h-BN, substitutional carbon on the boron site neighboring a nitrogen vacancy (C$_{\mathrm{B}}$–V$_{\mathrm{N}}$), at the measured lattice, charge +1, spin 1/2, about C2v symmetry, nucleus: B with 3 N at 1.44 to 1.45 Å, 5.16 Å from the atom with the most spin, mean of 2 alike | r2SCAN on HSE06 geometries | quadrupole coupling eQVzz/h of ¹¹B 3.76 MHz | net spin on the atom (in its Voronoi cell) 0.007 electrons